Calculated properties

| crystal | symmetry | case | functional | remark | result |
|---|---|---|---|---|---|
| cleavage of the Si-O bond in the hydrogen silsesquioxane model cluster SiH2(OH)-OSiH3 by aqueous HF2⁻ | - | 3 further explicit waters, etchant at 1 mol/L, associative path | ωB97M-V/SMD//B3LYP-D4 | this method missed its lab check | Gibbs energy barrier at 25 °C (largest rise from the reactants or any minimum reached first) 41.4 kJ/mol; log10 of the Eyring rate per bond in s⁻¹ (25 °C, 1 mol/L of etchant) 5.5; log10 of the second-order Eyring rate constant per bond in L mol⁻¹ s⁻¹ (25 °C, dilute limit) 5.5 |
| vanadium disilicide | #180 | carbon interstitial | r²SCAN + defect scattering theory | not checked against measurements; only the initial slope, as a whole at.% may add far less | residual resistivity in the dilute limit (averaged over directions) 57.4 μΩ cm per at.%; residual resistivity in the dilute limit (along a) 74.0 μΩ cm per at.%; residual resistivity in the dilute limit (along c) 24.1 μΩ cm per at.% |
| isolated system of one neutral boron atom and one neutral potassium atom | - | lowest electronic state found, relative to the separate atoms | scalar-relativistic ωB97M-V | not checked against measurements | interaction energy (0.3 Å apart) 994.6 eV; interaction energy (0.35 Å apart) 691.0 eV; interaction energy (0.4 Å apart) 497.2 eV; interaction energy (0.45 Å apart) 370.6 eV; interaction energy (0.5 Å apart) 285.7 eV; interaction energy (0.6 Å apart) 181.2 eV |
| atomic F adsorbed on bare α-Al2O3(1-102) | - | coverage 0.82 per nm² | HSE06-D3//r²SCAN+rVV10 | not checked against measurements; the gap nearly closes, so it's sensitive to the cell and method | adsorption energy (negative if bound) -2.33 eV; adsorption energy (against half a free F2 molecule) -1.56 eV |
| hydroxylated monoclinic HfO2(-111), with 2.3 terminal OH and 2.3 bridging OH per nm² | - | reaction O-H* + O-Hf(NMe2)3* → (O)2Hf(NMe2)2* + HNMe2 (later ligand exchange; following O-H* + Hf(NMe2)4 → O-Hf(NMe2)3* + HNMe2; the grafted Hf is bonded to two O of the surface), 1.31 nm² cell | RPBE//r²SCAN+rVV10 | r2SCAN+rVV10 missed its lab check on barriers | activation barrier 1.11 eV; reverse barrier (from the adsorbed products) 0.83 eV; overall barrier (largest rise from any state to a later one, desorption included) 1.11 eV |
| (010) surface of fluorinated β-Ga2O3, 11.6 F atoms/nm² | - | ligand transfer F* + SiHCl(CH3)2 → Cl* + SiHF(CH3)2, which hands Cl to a top Ga atom (originally bonded to 3 F and 2 O), 1.37 nm² cell | r²SCAN+rVV10 | the surface is metastable, as it has a lower form | zero-point correction to the activation barrier (from the adsorbed state) 0.01 eV; zero-point correction to the transition-state energy (relative to the separated reactants) 0.04 eV; zero-point correction to the adsorption energy before reaction 0.03 eV |
| Si interstitial near the SiO2/Si3N4 interface | - | 6.6 Å into the amorphous Si3N4 from interface 2, bonded to 4 N at charge +4, bonded to 1 H + 2 N + 1 Si at charge -2 | hybrid DFT (HSE06) | one site in one model; the defect moves or rebonds away from this site | net spin moment (charge state 0) 0.00 μB; length of the Si atom's shortest bond, to N (charge state 0) 1.764 Å; intrinsic atomic orbital (IAO) charge of the Si atom (charge state 0) 1.00 e |
| isolated system of one neutral copper atom and one neutral cadmium atom | - | lowest electronic state found, head-on collision, by centre-of-mass energy | scalar-relativistic r²SCAN | not checked against measurements | distance of closest approach (at 1000 eV) 0.618 Å; distance of closest approach (at 3000 eV) 0.4468 Å |
| amorphous In-Ga-Zn oxide (In:Ga:Zn = 2:1:3) | - | O atom (bonded to 1 In, 1 Ga and 2 Zn; 3.16 Å from the defect) at an O vacancy holding two H (charge +2; as one H on metal and a hydroxyl; the missing O was bonded to 1 In and 3 Zn; nearest metals Zn at 1.7 Å, Zn at 2.2 Å, Zn at 2.2 Å, In at 2.5 Å and Zn at 3.0 Å) | DFT (r2SCAN) | not checked against measurements; a learned potential made the glass; without the cell's charged background, about 0.2 eV higher per unit of positive charge; with the core hole its sign may differ | initial-state O 1s binding-energy shift (relative to its element's mean in the defect-free film) 0.59 eV; initial-state O 1s binding-energy shift (relative to the same atom without the defect) 0.38 eV |
| the gas-phase dissociation TaCl2(NMe2)⁺ → TaCl(NMe2) + Cl⁺ | - | - | ωB97M-V//ωB97X-D3(BJ) | not checked against measurements; a ground state's spin is unsure; spin-contaminated | dissociation energy at 0 K 11.26 eV |
| uncovered (111) face of rhodium | - | surface Rh atom (bonded to H and 9 Rh, and to C of the adsorbate; level with the adsorbate-free surface's top heavy atom; one of 2 alike) beside reacted SiMe3(NHSiMe3) (split into C4H13NSi2 (on Rh) and 2 × CH3 (on Rh)), coverage 1.01 per nm² | PBEsol ΔSCF on r²SCAN+rVV10 geometries | its lab check passed, but had no case like this; other products may be lower | core-level Rh 3d5/2 binding energy (from the Fermi level, calibrated to one measured line) 307.09 eV; core-level Rh 3d5/2 binding-energy shift (relative to the substrate's own line) -0.12 eV |
| amorphous In-Ga-Zn oxide (In:Ga:Zn = 2:1:2) | - | Zn atom (bonded to 5 O; to 4 O without the defect; 2.52 Å from the defect) at interstitial H (charge -1; as a hydroxyl; nearest metals Zn at 2.5 Å, In at 2.7 Å, Ga at 2.7 Å, Ga at 2.9 Å and Ga at 3.0 Å) | DFT (r2SCAN) | such values missed their lab check; a learned potential made the glass; it may ionize in a larger cell; metals trap two of the electrons, and in HSE06 such forms are almost never as stable as charge +1; includes a lasting rearrangement of the glass | quadrupole coupling C_Q of ⁶⁷Zn -16.5 MHz; field-gradient asymmetry η 0.30 |
| the gas-phase dissociation GeF3(OH)⁻ → GeF3 + OH⁻ | - | - | ωB97M-V//ωB97X-D3(BJ) | not checked against measurements | dissociation energy at 0 K 3.76 eV |
| bare W(110) | - | tetrakis(dimethylamido)hafnium adsorbed on a full inhibitor layer of isopropanol (bound by iPrOH → C3H7O* + ½ H2; 4.0 per nm²), 1.48 nm² cell, gas at 10 Pa | transition-state theory on rev-vdW-DF2//r²SCAN+rVV10 | not checked against measurements; with estimated vibrations | log10 of the equilibrium fractional coverage by the intact molecule, ignoring reactions (250 °C) -10.3 |
| a-SiOₓ (x = 1.75, Si40O70 model) | - | reaction Si-O + NH3 → Si-NH2 + H-O of one molecule with one Si-O bond, at one 1.63 Å bond picked for a low transition state, with the attacked Si bonded to 4 O, and the leaving O to 2 Si at an angle of 140° to the bond, in the product | r²SCAN+rVV10 | the glass is a bond-switching model | distance from the attacked Si to the leaving O 2.59 Å; distance from the attacked Si to the molecule's N 1.68 Å; distance from the molecule's N to the transferred H 3.48 Å; distance from the leaving O to the transferred H 0.97 Å |
| Si3N4/Al0.25Ga0.75N (polar faces) | - | Si atom (bonded to 4 N at 1.70 to 1.88 Å; 2.8 Å from the defect's centre; 2.2 Å into the amorphous Si3N4 from the interface at the metal face (0001) of Al0.25Ga0.75N) at an N dangling bond (backed by two Si) (charge 0; spin moment 1 μB; 3.3 Å into the amorphous Si3N4 from the interface at the metal face (0001) of Al0.25Ga0.75N) in a stack | r²SCAN ΔSCF on HSE06 geometries | atoms' shifts narrowly missed their lab check; one small model of the interface; the mean of any spin-split line; the frozen core made Si's shifts 12% too large in test molecules | core-level Si 2p binding-energy shift (relative to the same atom without the defect) 0.00 eV |
| rutile TiO2 with 6 Sn for Ti in 8 formula units | - | one quasi-random cell, stress-free, space group Imm2, the ideal rutile cell's axes a ≤ b | DFT (LDA) | the same calculation in r2SCAN+rVV10 missed its lab check; functionals disagree on whether it's polar; undoped rutile TiO2 comes out much too soft | soft-mode frequency along a 31 cm-1; soft-mode frequency along b 31 cm-1; soft-mode frequency along c 390 cm-1; soft-mode share of the ionic permittivity along a 0.89; soft-mode share of the ionic permittivity along b 0.89; soft-mode share of the ionic permittivity along c 0.92 |
| amorphous indium gallium oxide (2:1 In:Ga) with one O replaced by N | - | at an O site originally bonded to Ga at 1.83 Å, In at 2.11 Å, In at 2.19 Å, Fermi level at the conduction band minimum, against ½N2 and ½O2 | DFT (r2SCAN) | a learned potential made the glass; not checked against measurements, and a related check on crystals missed; one site in one model | formation energy (charge +1) 5.43 eV; formation energy (charge -1) 4.47 eV |
| freestanding (011)-oriented ZrO2 thin film 8 cation layers thick, cut from the ferroelectric orthorhombic Pca2_1 phase | - | polar axis c, with 3 HF taken up on each face per 38 Å² cell | PBEsol on r²SCAN+rVV10 geometries | not checked against measurements; includes the effect of the field from its faces' net charge | excess energy per surface area (mean of both faces, relative to the crystal and free HF at 0 K) -0.735 J/m²; energy relative to the bulk monoclinic (P21/c) phase and free HF at 0 K -164.6 meV per cation |
| Mo_4/θ-TaN(0001)-Ta (clean surface, Ta-terminated) | - | lowest form found, unreacted with the surface | r²SCAN+rVV10 | this method missed its lab check; the program warned about an electronic state; the slab's magnetism may be an artefact | binding energy per atom against isolated adatoms (positive if bound) 0.43 eV; energy to detach one atom as an isolated adatom 0.71 eV; energy per atom relative to the bulk metal 0.58 eV; binding energy per atom against free atoms (positive if bound) 5.41 eV; energy to split into adsorbed clusters of 2 and 2 atoms 0.31 eV |
| β-Si3N4(0001) with 6.0 NH2 and 6.0 NH per nm² | - | Hf atom (in Cl2H2HfN; bonded to N and 2 Cl, and to 4 N of the surface) of the adsorbed product of the step N-HfCl3* + NH3 → N-HfCl2(NH2)* + HCl (earlier: HfCl4 binds at N-H and loses Cl as HCl), coverage 0.67 per nm² | HSE06 ΔSCF on r²SCAN+rVV10 geometries | not checked against measurements; the product may have lower forms; less sure for a transition metal in a compound | core-level Hf 4f7/2 binding-energy shift (relative to Hf bonded to 4 Cl in gaseous HfCl4) -4.38 eV |
| self-trapped hole center in the peroxide configuration (q = +2) in amorphous In-Ga-Zn oxide (1:3:6 cation ratio) | - | on atoms within a few Å of an O site at the top of the valence band, originally bonded to Ga at 1.87 Å, Zn at 1.94 Å, Zn at 1.95 Å, Zn at 2.24 Å | DD-PBE0 | a learned potential made the glass; not checked against measurements, and a related check on crystals missed; a single hole may be bound too weakly; one site in one model | effective correlation energy U -0.85 eV |
| gaseous RhCp(CO)(N2) | - | name: carbonyl(cyclopentadienyl)(dinitrogen)rhodium | B2GP-PLYP-D3(BJ)//ωB97X-D3(BJ) | not checked against measurements | vertical ionization energy 7.27 eV; adiabatic ionization energy 7.13 eV; adiabatic electron affinity (the anion is in loosely held pieces) 0.51 eV; anion vertical detachment energy (the anion is in loosely held pieces) 2.20 eV |
| NiCl2(10-14) with one added NiCl2 unit | - | reaction Ni* + 2 Cl* + PEt3(g) → NiCl2(PEt3)(g) at the added Ni atom (originally bonded to 4 Cl), 1.44 nm² cell | rev-vdW-DF2//r²SCAN+rVV10 | not checked against measurements; a structure isn't fully relaxed; another spin state is close in energy | overall reaction energy per atom removed -1.00 eV |
| amorphous SiO2 with 4.1 OH groups/nm² | - | C atom (in a molecule with no bond to the surface; bonded to 3 H and O) of intact adsorbed MeOH, coverage 0.69 per nm² | PBEsol ΔSCF on r²SCAN+rVV10 geometries | not checked against measurements; one small patch, and a learned potential made the glass; the surface is metastable, as it has a lower form | core-level C 1s binding-energy shift (relative to C bonded to 3 H and O in gaseous MeOH) -0.38 eV |
| 3C-silicon carbide | - | cobalt interstitial | r²SCAN with HSE06 band edges | a lower state may be missing | lowest stable charge -1 e |
| amorphous In2O3 (a-In2O3) | - | O atom (bonded to 3 In at 2.07 to 2.22 Å), defect-free, quenched sample 3 | LAK on r²SCAN geometries | such values missed their lab check; a learned potential made the glass | quadrupole coupling C_Q of ¹⁷O 3.71 MHz |
| wurtzite aluminum nitride | #186 | nitrogen–aluminum divacancy (V_N–V_Al), charge -1, spin 1/2, about Cs symmetry, nucleus: N with 4 Al at 1.85 to 1.91 Å, 1.85 Å from the atom with the most spin, mean of 2 alike, the lower in isotropic coupling's size of 2 such | hybrid DFT (HSE06) | - | principal ¹⁴N hyperfine value (smallest in size) 3.90 MHz; principal ¹⁴N hyperfine value (middle in size) 3.96 MHz; principal ¹⁴N hyperfine value (largest in size) 7.98 MHz; core-polarization part of the isotropic ¹⁴N hyperfine coupling -1.16 MHz |
| a-InGaZnO4 (cooling rate 270 K/ps) | - | Zn atom (neighbours O at 1.98, 2.01, 2.07, 2.23 and 2.28 Å; nearest metal Zn at 2.82 Å; 2.43 Å from the defect) at interstitial H (charge 0; as H on metal; nearest metals Zn at 1.8 Å, Ga at 2.3 Å, Zn at 2.4 Å, Ga at 2.5 Å and Ga at 3.3 Å) | DFT (r2SCAN) | a learned potential made the glass; the structure isn't a minimum in HSE06; this form is never the stable one in HSE06 | net s spin on the atom (in its PAW sphere) -0.002 electrons; net p spin on the atom (in its PAW sphere) -0.002 electrons; net d spin on the atom (in its PAW sphere) 0.001 electrons |
| amorphous indium gallium zinc oxide with an atomic ratio of In:Ga:Zn = 5:1:3 | - | In atom (bonded to 6 O; 3.99 Å from the defect) at an O vacancy holding one H (charge +1; as H on metal; the missing O was bonded to 2 In, 1 Ga and 1 Zn; nearest metals In at 2.0 Å, In at 2.2 Å, Zn at 2.5 Å, Ga at 2.8 Å and Zn at 3.6 Å) | LAK on r²SCAN geometries | such values missed their lab check, which had only other elements; a learned potential made the glass; the structure isn't a minimum in HSE06 | quadrupole coupling C_Q of ¹¹⁵In -175 MHz |
| HfZrO4 | P21 | H on O's site, an ordered alloy, on the 2a site with 2 Zr + 1 Hf + 1 O neighbours at a mean 2.21 Å | DD-RSH-CAM | the carriers may be the host's own; a further charge may be stable; this method missed its lab check | highest stable charge 1 e; lowest stable charge -1 e |
| gas-phase reaction Zr(NMe2)3(OiPr) → Zr(NMe2)3(OH) + propene | - | - | CCSD(T)//PBE0-D3(BJ) | not checked against measurements | activation enthalpy at 298 K (one step) 274.1 kJ/mol |